Formula & Space group & Theory & Remark & Energy of formation [eV/atom] \\
\hline
intermetallic Sc3Cu7Zn2 & R-3m & MACE-MPA-0 (machine-learned potential) & - & -0.22 \\
Sb3Te2Se2 & C2/m & optB88-vdW & doubtful: it includes the strain energy of another functional's geometry & -0.13 \\